Simulation summary

WC run on cubic CaH2 (calcium dihydride) (#225) (remark: doubtful: it includes the strain energy of another functional's geometry) finished: energy relative to the Pnma structure = 44.89 meV/atom
MACE-MPA-0 (machine-learned potential) run on AgTlTe (Cmcm) (remark: doubtful: it relaxed to a cell whose proportions differ from the given one's by over 8%) finished: energy relative to the Pnma structure = 7.90 meV/atom
LDA run on monoclinic Ca2SiO4 (calcium orthosilicate) (#15) finished: energy relative to the Pnma structure = 44.58 meV/atom